Calculated properties

a Ge dangling bond (backed by two Ge and one O) near the interface of HfO2 on Ge(001) (0.4 Å into the Ge from interface 2, the lower (001) face of Ge against HfO2, total charge 0, reaction: among the atoms of Ge-H + HF, a step that breaks Ge-H, O-Hf, Hf-O, O-H and Hf-F and forms Ge-F, Hf-O and H-H) was studied in hybrid DFT (HSE06) (remark: one path at one site in one model; an end point may not be fully relaxed; may include a change elsewhere in the stack; not checked against measurements), where its energy of the final configuration relative to an isolated uncharged passivated centre and one HF molecule in vacuum equals 0.24 eV.

an As DB (AsGaIn back-bonded) near Al2O3/In0.5Ga0.5As(001) with As termination (1.4 Å into the In0.5Ga0.5As from interface 2, the lower As-terminated (001) face of In0.5Ga0.5As against Al2O3, total charge 0, reaction: among the atoms of As-H + HF, a step that breaks As-H, As-H and Al-F and forms As-F and H-H) was studied in r2SCAN+rVV10 (remark: one path at one site in one model; the end is hardly a minimum; not checked against measurements), where its energy of the final configuration relative to an isolated uncharged passivated centre and one HF molecule in vacuum equals 0.29 eV.